HSE06 gives V substituting for Si in tetragonal SiS2 [I-42d] (1 in 8) a length of lattice vector a of 5.589 Å, a lattice constant c of 8.843 Å, an average nearest-neighbor distance at the 4-coordinate dopant site of 2.207 Å and an atomic volume change ΔΩ/Ω0 of 1.867 %. r2SCAN+rVV10 gives V substituting for Si in Cs2CoSiO4 [Cmc21] (1 in 4) a cell spin magnetic moment of 11 μB and a highest spin magnetic moment among all atomic sites of 2.477 μB. LDA predicts that a (110)-oriented surface of SnNiMn [F-43m] (8.2 Å film) has a total magnetic moment per atom of 1.4 μ_B/atom. r2SCAN+D3(BJ) predicts that SnIrSe4 [C2/m] has a length of lattice vector a of 11.51 Å, a unit-cell parameter b of 3.710 Å and a lattice constant c of 6.650 Å.